{"compound": "NaLaSn₂O₆", "space_group": "Fm3̄m", "system": "under an applied pressure of 12 GPa", "method": "HSE06@PBE", "theoretical band gap [eV]": 4.01}